- clean amorphous InGaZnO4 surface, surface Ga atom (bonded to 3 O, and to Cl of the adsorbate; 1.1 Å below the adsorbate-free surface's top heavy atom) beside reacted SiHCl3 (split into Cl2HSi (on O and Zn) and Cl (on Ga)), coverage 0.86 per nm²: HSE06 ΔSCF on r2SCAN+rVV10 geometries (remark: its lab check passed, but had no case like this; one small patch, and a learned potential made the glass; other products may be lower) core-level Ga 2p3/2 binding-energy shift (relative to the substrate's own line) 0.69 eV